First-principles data

When K6InSn2 [R-3m] is calculated with r²SCAN, the states at the Fermi level per eV per atom of its element (In 5s) is 0.042, the states at the Fermi level per eV per atom of its element (In 5p) is 0.96, the states at the Fermi level per eV per atom of its element (Sn 5s) is 0.060 and the states at the Fermi level per eV per atom of its element (Sn 5p) is 0.28.